DFT results

TiSF$_2$ in No. 123 by r2SCAN → isotropic shear modulus μ (Hill approximation) 55.84 GPa, aggregate Young's modulus Y (VRH) 142.3 GPa, single-crystal elastic constant C11 252.9 GPa, single-crystal elastic constant C12 15.98 GPa, single-crystal elastic constant C13 25.37 GPa
ruthenium tungsten oxide RuWO$_5$ in No. 38, (010) biaxial strain, ε = +1.5% by PBEsol → average volume per atom 13.1 Å³/atom